First-principles data

Calculations on Ni6InSb (space group P-6m2) with r2SCAN (remark: without LO-TO splitting) yield a highest phonon wavenumber at q = 0 (without LO–TO splitting) of 268 cm^-1. With r²SCAN+D3(BJ), we obtain for Bi2SSeTe (space group P21/m) (remark: without LO-TO splitting) a highest phonon wavenumber at q = 0 (without LO–TO splitting) of 236 cm^-1. With PET-OMat-S+D3(BJ) (machine-learned potential), we obtain for ordered In0.5Ga0.5S (space group R3m) (+1% [0001] uniaxial strain, lateral dimensions fixed) (remark: without LO-TO splitting) a highest phonon wavenumber at q = 0 (without LO–TO splitting) of 330 cm^-1. Calculations on ordered Hf2Ge0.5Si0.5 (space group I422) with PBEsol (remark: without LO-TO splitting) yield a highest phonon wavenumber at q = 0 (without LO–TO splitting) of 329 cm^-1.